Calculated properties

| Crystal | Case | Method | Remark | Result |
|---|---|---|---|---|
| SiH<sub>2</sub>I<sub>2</sub> on Si-terminated tetragonal WSi<sub>2</sub>(112) in the presence of preadsorbed bromine (6.4 × 10¹⁴ atoms/cm²) | cell cross-section 1.24 nm^2 | rev-vdW-DF2 | this method missed its lab check on clean surfaces; the surface itself rearranges; the layer has a lower arrangement that the search missed | E<sub>ads</sub> (negative if bound) -0.47 eV; ΔΔE_ads vs. clean surface (positive = weaker binding) 0.16 eV |
| SiH2I2 adsorbed on Si-terminated NiSi2(111) precovered with 15.6 Ni per nm² | 1.15 nm² cell | optB88-vdW//rev-vdW-DF2 | the same calculation in rev-vdW-DF2 missed its lab check on clean surfaces; an adsorbed state may be short-lived; it may split as it lands | E<sub>ads</sub> (negative if bound) -2.40 eV |